Computed values

Formula	Case	Functional	Result
isolated neutral K–Kr atom pair	lowest electronic state found	scalar-relativistic r2SCAN	highest occupied orbital energy (2 Å apart) -2.38 eV; highest occupied orbital energy (2.2 Å apart) -2.36 eV; highest occupied orbital energy (2.4 Å apart) -2.35 eV; highest occupied orbital energy (2.6 Å apart) -2.35 eV; highest occupied orbital energy (2.8 Å apart) -2.37 eV; highest occupied orbital energy (3 Å apart) -2.39 eV
isolated neutral Al–Te atom pair	lowest electronic state found	scalar-relativistic r2SCAN	highest occupied orbital energy (0.2 Å apart) -3.10 eV; highest occupied orbital energy (0.25 Å apart) -4.35 eV; highest occupied orbital energy (0.3 Å apart) -5.72 eV; highest occupied orbital energy (0.35 Å apart) -1.67 eV; highest occupied orbital energy (0.4 Å apart) -1.72 eV; highest occupied orbital energy (0.45 Å apart) -2.17 eV
an isolated pair of neutral Mn and Xe atoms	lowest electronic state found	scalar-relativistic r2SCAN	highest occupied orbital energy (0.3 Å apart) -3.57 eV; highest occupied orbital energy (0.35 Å apart) -5.14 eV; highest occupied orbital energy (0.4 Å apart) -5.90 eV; highest occupied orbital energy (0.45 Å apart) -6.40 eV; highest occupied orbital energy (0.5 Å apart) -5.22 eV; highest occupied orbital energy (0.6 Å apart) -5.12 eV
an isolated pair of neutral Li and I atoms	lowest electronic state found	scalar-relativistic r2SCAN	highest occupied orbital energy (0.35 Å apart) -3.98 eV; highest occupied orbital energy (0.4 Å apart) -2.88 eV; highest occupied orbital energy (0.45 Å apart) -1.96 eV; highest occupied orbital energy (0.5 Å apart) -3.30 eV; highest occupied orbital energy (0.6 Å apart) -5.23 eV; highest occupied orbital energy (0.7 Å apart) -5.40 eV
isolated neutral Sc–Ru atom pair	lowest electronic state found	scalar-relativistic r2SCAN	highest occupied orbital energy (1.2 Å apart) -2.96 eV; highest occupied orbital energy (1.3 Å apart) -2.96 eV; highest occupied orbital energy (1.4 Å apart) -3.07 eV; highest occupied orbital energy (1.5 Å apart) -3.24 eV; highest occupied orbital energy (1.6 Å apart) -3.43 eV; highest occupied orbital energy (1.8 Å apart) -3.57 eV
isolated neutral As–Kr atom pair	lowest electronic state found	scalar-relativistic r2SCAN	highest occupied orbital energy (1.3 Å apart) -3.22 eV; highest occupied orbital energy (1.4 Å apart) -3.33 eV; highest occupied orbital energy (1.5 Å apart) -3.43 eV; highest occupied orbital energy (1.6 Å apart) -3.53 eV; highest occupied orbital energy (1.8 Å apart) -3.71 eV; highest occupied orbital energy (2 Å apart) -3.86 eV
isolated neutral Sc–Os atom pair	lowest electronic state found	scalar-relativistic r2SCAN	highest occupied orbital energy (0.7 Å apart) -2.45 eV; highest occupied orbital energy (0.8 Å apart) -3.06 eV; highest occupied orbital energy (0.9 Å apart) -3.20 eV; highest occupied orbital energy (1 Å apart) -3.21 eV; highest occupied orbital energy (1.1 Å apart) -3.18 eV; highest occupied orbital energy (1.2 Å apart) -3.16 eV
isolated neutral Mn–Te atom pair	lowest electronic state found	scalar-relativistic r2SCAN	highest occupied orbital energy (1.3 Å apart) -5.01 eV; highest occupied orbital energy (1.4 Å apart) -4.97 eV; highest occupied orbital energy (1.5 Å apart) -5.12 eV; highest occupied orbital energy (1.6 Å apart) -5.16 eV; highest occupied orbital energy (1.8 Å apart) -5.12 eV; highest occupied orbital energy (2 Å apart) -5.15 eV
an isolated pair of neutral Se and Xe atoms	lowest electronic state found	scalar-relativistic r2SCAN	highest occupied orbital energy (0.3 Å apart) -3.84 eV; highest occupied orbital energy (0.35 Å apart) -2.12 eV; highest occupied orbital energy (0.4 Å apart) -2.91 eV; highest occupied orbital energy (0.45 Å apart) -3.03 eV; highest occupied orbital energy (0.5 Å apart) -3.40 eV; highest occupied orbital energy (0.6 Å apart) -4.13 eV
an isolated pair of neutral P and Lu atoms	lowest electronic state found	scalar-relativistic r2SCAN	highest occupied orbital energy (1.2 Å apart) -3.21 eV; highest occupied orbital energy (1.3 Å apart) -4.00 eV; highest occupied orbital energy (1.4 Å apart) -4.06 eV; highest occupied orbital energy (1.5 Å apart) -4.18 eV; highest occupied orbital energy (1.6 Å apart) -4.16 eV; highest occupied orbital energy (1.8 Å apart) -4.34 eV
isolated neutral Al–Cr atom pair	lowest electronic state found	scalar-relativistic r2SCAN	highest occupied orbital energy (1.6 Å apart) -3.55 eV; highest occupied orbital energy (1.8 Å apart) -3.94 eV; highest occupied orbital energy (2 Å apart) -3.63 eV; highest occupied orbital energy (2.2 Å apart) -3.43 eV; highest occupied orbital energy (2.4 Å apart) -3.65 eV
isolated neutral Ni–Hf atom pair	lowest electronic state found	scalar-relativistic r2SCAN	highest occupied orbital energy (1.3 Å apart) -3.77 eV; highest occupied orbital energy (1.4 Å apart) -3.64 eV; highest occupied orbital energy (1.5 Å apart) -3.44 eV; highest occupied orbital energy (1.6 Å apart) -3.40 eV; highest occupied orbital energy (1.8 Å apart) -3.38 eV; highest occupied orbital energy (2 Å apart) -3.78 eV
isolated neutral Ti–Lu atom pair	lowest electronic state found	scalar-relativistic r2SCAN	highest occupied orbital energy (1.3 Å apart) -2.61 eV; highest occupied orbital energy (1.4 Å apart) -2.52 eV; highest occupied orbital energy (1.5 Å apart) -2.59 eV; highest occupied orbital energy (1.6 Å apart) -2.57 eV; highest occupied orbital energy (1.8 Å apart) -3.19 eV; highest occupied orbital energy (2 Å apart) -2.85 eV
an isolated pair of neutral Pd and Ag atoms	lowest electronic state found	scalar-relativistic r2SCAN	highest occupied orbital energy (1.4 Å apart) -4.17 eV; highest occupied orbital energy (1.5 Å apart) -4.27 eV; highest occupied orbital energy (1.6 Å apart) -4.59 eV; highest occupied orbital energy (1.8 Å apart) -5.32 eV; highest occupied orbital energy (2 Å apart) -5.44 eV; highest occupied orbital energy (2.2 Å apart) -5.17 eV
isolated neutral O–V atom pair	lowest electronic state found	scalar-relativistic r2SCAN	highest occupied orbital energy (0.125 Å apart) -3.32 eV; highest occupied orbital energy (0.15 Å apart) -3.13 eV; highest occupied orbital energy (0.2 Å apart) -2.91 eV; highest occupied orbital energy (0.25 Å apart) -2.80 eV; highest occupied orbital energy (0.3 Å apart) -2.88 eV; highest occupied orbital energy (0.35 Å apart) -3.04 eV
isolated neutral V–Sb atom pair	lowest electronic state found	scalar-relativistic r2SCAN	highest occupied orbital energy (0.25 Å apart) -2.83 eV; highest occupied orbital energy (0.3 Å apart) -5.36 eV; highest occupied orbital energy (0.35 Å apart) -5.46 eV; highest occupied orbital energy (0.4 Å apart) -5.41 eV; highest occupied orbital energy (0.45 Å apart) -5.29 eV; highest occupied orbital energy (0.5 Å apart) -5.57 eV
isolated neutral Rb–Re atom pair	lowest electronic state found	scalar-relativistic r2SCAN	highest occupied orbital energy (2.4 Å apart) -2.93 eV; highest occupied orbital energy (2.6 Å apart) -2.58 eV; highest occupied orbital energy (2.8 Å apart) -2.29 eV; highest occupied orbital energy (3 Å apart) -2.06 eV
an isolated pair of neutral Ar and W atoms	lowest electronic state found	scalar-relativistic r2SCAN	highest occupied orbital energy (0.3 Å apart) -4.65 eV; highest occupied orbital energy (0.35 Å apart) -4.50 eV; highest occupied orbital energy (0.4 Å apart) -5.30 eV; highest occupied orbital energy (0.45 Å apart) -5.19 eV; highest occupied orbital energy (0.5 Å apart) -5.28 eV; highest occupied orbital energy (0.6 Å apart) -4.91 eV
isolated neutral Te–Re atom pair	lowest electronic state found	scalar-relativistic r2SCAN	highest occupied orbital energy (1.5 Å apart) -4.72 eV; highest occupied orbital energy (1.6 Å apart) -4.34 eV; highest occupied orbital energy (1.8 Å apart) -3.95 eV; highest occupied orbital energy (2 Å apart) -4.58 eV; highest occupied orbital energy (2.2 Å apart) -4.78 eV; highest occupied orbital energy (2.4 Å apart) -4.96 eV
an isolated pair of neutral Ga and Tl atoms	lowest electronic state found	scalar-relativistic r2SCAN	highest occupied orbital energy (0.8 Å apart) -6.42 eV; highest occupied orbital energy (0.9 Å apart) -6.38 eV; highest occupied orbital energy (1 Å apart) -5.45 eV; highest occupied orbital energy (1.1 Å apart) -5.51 eV; highest occupied orbital energy (1.2 Å apart) -5.83 eV; highest occupied orbital energy (1.3 Å apart) -5.80 eV
isolated neutral Be–Hf atom pair	lowest electronic state found	scalar-relativistic r2SCAN	highest occupied orbital energy (0.45 Å apart) -5.57 eV; highest occupied orbital energy (0.5 Å apart) -5.38 eV; highest occupied orbital energy (0.6 Å apart) -5.04 eV; highest occupied orbital energy (0.7 Å apart) -4.89 eV; highest occupied orbital energy (0.8 Å apart) -4.88 eV; highest occupied orbital energy (0.9 Å apart) -4.92 eV
an isolated pair of neutral K and Pd atoms	lowest electronic state found	scalar-relativistic r2SCAN	highest occupied orbital energy (2 Å apart) -3.19 eV; highest occupied orbital energy (2.2 Å apart) -3.22 eV
an isolated pair of neutral Y and Au atoms	lowest electronic state found	scalar-relativistic r2SCAN	highest occupied orbital energy (0.35 Å apart) -4.46 eV; highest occupied orbital energy (0.4 Å apart) -2.70 eV; highest occupied orbital energy (0.45 Å apart) -3.04 eV; highest occupied orbital energy (0.5 Å apart) -2.56 eV; highest occupied orbital energy (0.6 Å apart) -2.71 eV; highest occupied orbital energy (0.7 Å apart) -3.23 eV
isolated neutral Tc–Ba atom pair	lowest electronic state found	scalar-relativistic r2SCAN	highest occupied orbital energy (0.8 Å apart) -2.36 eV; highest occupied orbital energy (0.9 Å apart) -2.29 eV; highest occupied orbital energy (1 Å apart) -3.14 eV; highest occupied orbital energy (1.1 Å apart) -4.13 eV; highest occupied orbital energy (1.2 Å apart) -5.40 eV; highest occupied orbital energy (1.3 Å apart) -4.80 eV